Within DFT (LDA), a neutral H interstitial in Zr4C2NO (space group R-3m) (32-atom cell) is found to have an electronic DOS in a window of about ±0.4 eV centered on the Fermi energy of 0.306 states/eV per atom.